Simulation summary

Al2AsSb in R3m by DFT-PBE => cell parameter a 4.230 Å, lattice parameter c 20.77 Å, calculated density 3.879 g cm⁻³, average nearest-neighbour interatomic distance 2.542 Å, shortest Sb–neighbor distance in the first coordination shell 2.637 Å, longest Sb bond length in the first coordination shell 2.689 Å
yttrium rhenium iron silicide (YReFe2Si2) in Cmmm by SCAN (remark: doubtful: it includes the strain energy of another functional's geometry) => heat of formation -0.4 eV atom⁻¹